## orthorhombic Mn$_6$B$_2$Si (Immm, no. 71), neutral silicon-site vacancy ($\mathrm{V_{Si}}$) (12-fold site), 36-site supercell
r²SCAN+rVV10 results
density of states within about 0.4 eV of the Fermi level: 0.712 states/eV per atom
spin polarisation near the Fermi level: 23.49 %
net spin moment of the cell: 39.11 μB
largest spin moment on one atom: 2.100 μB

## tetragonal InZn$_2$Au$_2$ (I4/mmm, no. 139)
DFT (r2SCAN) results
density of states within about 0.4 eV of the Fermi level: 0.310 states/eV per atom

## rocksalt indium arsenide (Fm-3m, no. 225)
mBEEF results
density of states within about 0.4 eV of the Fermi level: 0.548 states/eV per atom

## tetragonal Ga$_2$Cu$_4$Y (I4/mmm, no. 139)
DFT-LDA results
density of states within about 0.4 eV of the Fermi level: 0.329 states/eV per atom